- an isolated pair of neutral Sr and Te atoms, lowest electronic state found, relative to the separate atoms: scalar-relativistic Hartree-Fock (remark: not checked against measurements) interaction potential at an internuclear distance of 2.2 Å 2.921 eV, interaction potential at an internuclear distance of 2.4 Å 0.392 eV, interaction potential at an internuclear distance of 2.6 Å -0.754 eV
- isolated Li⁰–Sc⁰ atom pair, state: lowest found, energy reference: free atoms: scalar-relativistic PBE0 (remark: not checked against measurements) interaction potential at an internuclear distance of 0.7 Å 75.58 eV, interaction potential at an internuclear distance of 0.8 Å 49.86 eV, interaction potential at an internuclear distance of 0.9 Å 32.56 eV, interaction potential at an internuclear distance of 1 Å 21.11 eV, interaction potential at an internuclear distance of 1.1 Å 13.73 eV, interaction potential at an internuclear distance of 1.2 Å 9.062 eV
- isolated B⁰–O⁰ atom pair, state: lowest found, energy reference: free atoms: scalar-relativistic Hartree-Fock (remark: not checked against measurements) interaction potential at an internuclear distance of 0.05 Å 8370.8 eV, interaction potential at an internuclear distance of 0.07 Å 5375.3 eV, interaction potential at an internuclear distance of 0.1 Å 3246.2 eV, interaction potential at an internuclear distance of 0.125 Å 2302.1 eV, interaction potential at an internuclear distance of 0.15 Å 1698.4 eV, interaction potential at an internuclear distance of 0.2 Å 997.1 eV
- isolated Pd⁰–Au⁰ atom pair, state: lowest found, energy reference: free atoms: scalar-relativistic ωB97M-V (remark: not checked against measurements) interaction potential at an internuclear distance of 1.5 Å 31.44 eV, interaction potential at an internuclear distance of 1.6 Å 19.82 eV, interaction potential at an internuclear distance of 1.8 Å 7.014 eV, interaction potential at an internuclear distance of 2 Å 1.591 eV, interaction potential at an internuclear distance of 2.2 Å -0.535 eV, interaction potential at an internuclear distance of 2.4 Å -1.203 eV
- isolated Sc⁰–I⁰ atom pair, state: lowest found, energy reference: free atoms: scalar-relativistic r2SCAN (remark: not checked against measurements) interaction potential at an internuclear distance of 0.6 Å 1058.7 eV, interaction potential at an internuclear distance of 0.7 Å 628.4 eV, interaction potential at an internuclear distance of 0.8 Å 399.8 eV, interaction potential at an internuclear distance of 0.9 Å 267.7 eV, interaction potential at an internuclear distance of 1 Å 183.3 eV, interaction potential at an internuclear distance of 1.1 Å 124.8 eV
- isolated C⁰–Cl⁰ atom pair, state: lowest found, energy reference: free atoms: scalar-relativistic r2SCAN (remark: not checked against measurements) interaction potential at an internuclear distance of 0.35 Å 733.6 eV, interaction potential at an internuclear distance of 0.4 Å 522.9 eV, interaction potential at an internuclear distance of 0.45 Å 384.6 eV, interaction potential at an internuclear distance of 0.5 Å 291.6 eV, interaction potential at an internuclear distance of 0.6 Å 180.2 eV, interaction potential at an internuclear distance of 0.7 Å 114.1 eV
- isolated Br⁰–Ba⁰ atom pair, state: lowest found, energy reference: free atoms: scalar-relativistic r2SCAN (remark: not checked against measurements) interaction potential at an internuclear distance of 1.3 Å 80.50 eV, interaction potential at an internuclear distance of 1.4 Å 56.19 eV, interaction potential at an internuclear distance of 1.5 Å 38.93 eV, interaction potential at an internuclear distance of 1.6 Å 26.48 eV, interaction potential at an internuclear distance of 1.8 Å 10.95 eV, interaction potential at an internuclear distance of 2 Å 2.860 eV
- isolated H⁰–Ba⁰ atom pair, state: lowest found, energy reference: free atoms: scalar-relativistic PBE0 (remark: not checked against measurements) interaction potential at an internuclear distance of 0.6 Å 92.55 eV, interaction potential at an internuclear distance of 0.7 Å 58.32 eV, interaction potential at an internuclear distance of 0.8 Å 37.18 eV, interaction potential at an internuclear distance of 0.9 Å 23.94 eV, interaction potential at an internuclear distance of 1 Å 15.51 eV, interaction potential at an internuclear distance of 1.1 Å 9.992 eV